Calculated properties

1. TaCoPd (C2/m, no. 12): r2SCAN formation energy from the elements -0.28 eV/atom
2. Sr₂AgGe₂Si (Fmmm, no. 69): r2SCAN formation energy from the elements -0.57 eV/atom
3. D03 TbMg₃: r2SCAN formation energy from the elements -0.11 eV/atom
4. Rb₂CeNpO₆ (Fm3̄m, no. 225): r2SCAN+U formation energy from the elements -2.94 eV/atom